DFT results

crystal; space group; case; functional; remark; result
Ti-Ru compound Ti₇Ru; I4/mmm, No. 139; -; DFT (r2SCAN); -; D(E) averaged from about 0.2 eV below to about 0.2 eV above E_F 1.567 states/eV per atom
Au3Ag; Pmm2; -; LDA (VWN); doubtful; D(E) averaged from about 0.2 eV below to about 0.2 eV above E_F 0.324 states/eV per atom
Fe2Rh3Pt2Ni; Pmm2; on the lattice of Fe2Co3Pt2Ni; r²SCAN-L; doubtful; D(E) averaged from about 0.2 eV below to about 0.2 eV above E_F 1.146 states/eV per atom
Ru4IrCoSi2; P-4m2; on the lattice of Fe4IrCoSi2; hybrid DFT (HSE06); -; "D(E) averaged from about 0.2 eV below to about 0.2 eV above E_F 0.373 states/eV per atom; spin polarisation near the Fermi level 7.03 %; maximum spin magnetic moment on a single atom 1.961 μ_B"
NbSn₂Se₆ (niobium tin selenide); C2/m, No. 12; -; HSE06+D3(BJ); -; D(E) averaged from about 0.2 eV below to about 0.2 eV above E_F 0.118 states/eV per atom
Pb-Sn-Bi compound PbSnBi₂; Fm3̄m, No. 225; -; hybrid DFT (HSE06); -; "D(E) averaged from about 0.2 eV below to about 0.2 eV above E_F 0.644 states/eV per atom; mean Fermi velocity ⟨v_F⟩ 10.58 10⁵ m/s"
Cd3GeO; Pm-3m; -; hybrid DFT (HSE06); -; D(E) averaged from about 0.2 eV below to about 0.2 eV above E_F 0.277 states/eV per atom
GdIn2; P6/mmm; -; SCAN+rVV10; -; "D(E) averaged from about 0.2 eV below to about 0.2 eV above E_F 0.458 states/eV per atom; mean Fermi velocity ⟨v_F⟩ 6.134 10⁵ m/s; spin polarisation near the Fermi level -40.71 %; maximum spin magnetic moment on a single atom 7.002 μ_B"
KSmO₂ (potassium samarium oxide); R3̄m, No. 166; -; MS-PBEl; -; "D(E) averaged from about 0.2 eV below to about 0.2 eV above E_F 0.924 states/eV per atom; mean Fermi velocity ⟨v_F⟩ 0.534 10⁵ m/s; spin polarisation near the Fermi level 100 %; maximum spin magnetic moment on a single atom 4.982 μ_B"
4H hexagonal Ag; -; -; SCAN; -; "D(E) averaged from about 0.2 eV below to about 0.2 eV above E_F 0.262 states/eV per atom; mean Fermi velocity ⟨v_F⟩ 14.35 10⁵ m/s"
PuPt; R-3m; -; DFT (PBEsol); not the ground state; "D(E) averaged from about 0.2 eV below to about 0.2 eV above E_F 2.284 states/eV per atom; mean Fermi velocity ⟨v_F⟩ 2.545 10⁵ m/s; spin polarisation near the Fermi level 46.30 %; G_VRH 48.52 GPa; Young's modulus (Voigt–Reuss–Hill average) 128.5 GPa; maximum spin magnetic moment on a single atom 3.926 μ_B"
TaPtSe2Te2; P-3m1; -; vdW-DF-cx; -; D(E) averaged from about 0.2 eV below to about 0.2 eV above E_F 0.430 states/eV per atom